Computed values

Formula & Space group & Method & Spectral reflectance R(λ) at 450 nm [%] & Spectral reflectance R(λ) at 550 nm [%] & Spectral reflectance R(λ) at 633 nm [%] & Spectral reflectance R(λ) at 650 nm [%] \\
\hline
BiPt$_2$SnSr & P2$_1$/m, #11 & r2SCAN+rVV10 & 43 & 55 & 60 & 60 \\
Ni$_2$Y$_4$Zn$_5$ & P2/m, #10 & r2SCAN & 50 & 61 & 64 & 65 \\
CuPd$_3$S & P2$_1$, #4 & r2SCAN & 53 & 59 & 61 & 61 \\
In$_2$NOY$_6$ & Fm-3m, #225 & r2SCAN & 56 & 54 & 61 & 60 \\
AuNbPd$_{14}$ & P4/mmm, #123 & r2SCAN & 62 & 68 & 69 & 69 \\
In8Ga3Sn4 & P-4m2 & r2SCAN & 88 & 87 & 87 & 87 \\
CSbZr$_2$ & P6$_3$/mmc, #194 & r2SCAN & 46 & 49 & 57 & 58 \\
MoPt$_2$Rh$_2$ & C2/m, #12 & r2SCAN & 71 & 74 & 73 & 73 \\
ordered CoGa$_{0.25}$Al$_{0.75}$ & Pmmm, #47 & r2SCAN & 40 & 50 & 53 & 53 \\
Nb$_5$PtTa$_6$ & Immm, #71 & r2SCAN & 53 & 57 & 63 & 64 \\
YPt6Ga4 & P-6m2 & r2SCAN & 48 & 52 & 55 & 55 \\
ZrZn & Pnma & r2SCAN & 54 & 52 & 53 & 53 \\
LaPd$_4$S$_2$ & P4$_2$/mnm, #136 & r2SCAN & 44 & 47 & 51 & 51 \\
Heusler Rh2CuSn & Fm-3m & r2SCAN & 48 & 54 & 56 & 57 \\
IrSe$_2$ (iridium diselenide) & Pnma, #62 & r2SCAN & 47 & 45 & 45 & 46 \\
HfTiMoAl & P4mm & r2SCAN & 54 & 55 & 53 & 52 \\
Ca3Mg2Ga & Cmmm & r2SCAN & 59 & 59 & 60 & 60 \\
Al$_8$Ba$_3$La & R3m, #160 & r2SCAN & 59 & 57 & 60 & 61 \\
Sr2MgAg6 & P-3m1 & r2SCAN & 74 & 80 & 80 & 80 \\
L12 Al$_3$Ho & - & r2SCAN & 64 & 61 & 60 & 60 \\
AgPd$_3$ & Pmm2, #25 & r2SCAN & 57 & 60 & 63 & 64 \\
Hf2RhGe2 & C2/m & r2SCAN & 48 & 53 & 49 & 49 \\
Ga$_4$PdPt & P4/mmm, #123 & r2SCAN & 39 & 68 & 81 & 83 \\
Al$_3$InLa & Imma, #74 & r2SCAN & 68 & 70 & 70 & 70 \\
Co$_2$PdV$_2$ & P4/mbm, #127 & r2SCAN & 64 & 62 & 59 & 59 \\
BaLaPd$_2$Sb$_2$ & P-3m1, #164 & r2SCAN+rVV10 & 30 & 37 & 47 & 47 \\
Zr5Si3 & I4/mcm & r2SCAN & 45 & 48 & 49 & 49 \\
La$_4$Sb$_5$Sc & I4/mmm, #139 & r2SCAN+rVV10 & 38 & 39 & 39 & 39 \\
Al$_2$Ru & I4/mmm, #139 & r2SCAN & 51 & 44 & 44 & 43 \\
LaRhBi & P-62m & r2SCAN & 49 & 48 & 49 & 48 \\
GeSiTi & Cmcm, #63 & r2SCAN & 51 & 51 & 52 & 52 \\
Mo2P & P21/m & r2SCAN & 57 & 58 & 59 & 59 \\